First-principles data

| Formula | Symmetry | Method | Result | lab value |
|---|---|---|---|---|
| Pd3Au3Sn2 | R3m, no. 160 | PBE | density 13.15 g/cm³; mean distance to the nearest neighbour 2.815 Å; lattice constant a 4.642 Å; lattice constant c 23.29 Å; mean distance from the Au site to its first shell of neighbours 2.964 Å | - |
| Ti12Zn2TlSn | P-6m2, no. 187 | PBEsol | density 6.406 g/cm³; mean distance to the nearest neighbour 2.849 Å; lattice constant a 5.728 Å; lattice constant c 9.380 Å; mean distance from the Zn site to its 12 nearest neighbours 2.863 Å | - |
| HfSiGe2 | R3m, no. 160 | PBEsol | density 5.999 g/cm³; mean distance to the nearest neighbour 2.461 Å; lattice constant a 3.972 Å; lattice constant c 21.39 Å; mean distance from the Hf site to its 4 nearest neighbours 2.622 Å | - |
| silver indium oxide | R3m, no. 160 | PBE | density 7.196 g/cm³; mean distance to the nearest neighbour 2.198 Å; lattice constant a 3.288 Å; lattice constant c 18.83 Å; mean distance from the In site to its 6 nearest neighbours 2.217 Å | - |
| PtCoSi2 | Pmn2_1, no. 31 | PBEsol | density 9.718 g/cm³; mean distance to the nearest neighbour 2.324 Å; lattice constant a 3.425 Å; lattice constant b 5.256 Å; lattice constant c 5.888 Å; mean distance from the Co site to its 10 nearest neighbours 2.559 Å | - |
| CsScCl3 | P63/mmc | PBE | density 3.110 g/cm³; mean distance to the nearest neighbour 2.834 Å; lattice constant a 7.645 Å; lattice constant c 5.996 Å; mean distance from the Sc site to its 8 nearest neighbours 2.699 Å | a = 7.35, c = 6.045 Å (2H hexagonal perovskite (CsNiCl3 type)) |
| Sc4SeTe5 | Cm | rev-vdW-DF2 | density 5.285 g/cm³; mean distance to the nearest neighbour 2.799 Å; lattice constant a 14.76 Å; lattice constant b 3.858 Å; lattice constant c 9.982 Å; β of the conventional cell 97.58 ° | - |
| TaTiC2 | P4/mmm, no. 123 | PBEsol | density 10.01 g/cm³; mean distance to the nearest neighbour 2.180 Å; lattice constant a 3.101 Å; lattice constant c 4.361 Å; mean distance from the Ti site to its 6 nearest neighbours 2.189 Å | - |
| MgGeZn2O4 | P-42m, no. 111 | PBE | density 4.566 g/cm³; mean distance to the nearest neighbour 2.031 Å; lattice constant a 4.754 Å; lattice constant c 4.694 Å; mean distance from the Ge site to its 4 nearest neighbours 2.144 Å | - |
| TiReS3Te | P3m1 | PBE+D3(BJ) | density 6.447 g/cm³; mean distance to the nearest neighbour 2.456 Å; lattice constant a 3.342 Å; lattice constant c 12.19 Å; mean distance from the Ti site to its 6 nearest neighbours 2.577 Å | - |
| cubic barium tin oxide | - | PBEsol | density 7.201 g/cm³; mean distance to the nearest neighbour 2.232 Å; lattice constant a 4.123 Å; mean distance from the Ba site to its 5 nearest neighbours 2.916 Å | density = 7.238 g/cm³, a = 4.117 Å (cubic) |
| HfZr2CN2 | P-3m1, no. 164 | PBEsol | density 9.252 g/cm³; mean distance to the nearest neighbour 2.259 Å; lattice constant a 3.239 Å; lattice constant c 7.922 Å; mean distance from the Zr site to its 6 nearest neighbours 2.316 Å | - |